Simulation summary

Formula & Symmetry & Case & Method & Result \\
\hline
KGaSiS$_4$ & I$\bar{4}$ & - & PBEsol & bulk modulus K 25 GPa \\
Ti$_3$AuIn$_2$ & P4/mmm & - & SOGGA & C$_{33}$ 175.1 GPa; C$_{44}$ 98.28 GPa; ν$_{VRH}$ 0.282; polycrystalline longitudinal sound velocity 4.824 km/s; speed of sound (shear waves, polycrystal) 2.657 km/s; Debye temperature from elastic wave velocities 339.0 K \\
Co$_3$AgAl$_4$ & P4/mmm & pressure: 3 GPa & HSE06 & atomic volume 12 Å3/atom \\
C2HCl5 & Pnma & +2.4% uniaxial strain along [001], other dimensions held & rVV10 & hole eff. mass (directional harmonic avg.) 3.420 mₑ; E$_{strained}$ − E$_{unstrained}$ 0.544 meV per atom; σ (uniaxial, tension positive) 0.332 GPa \\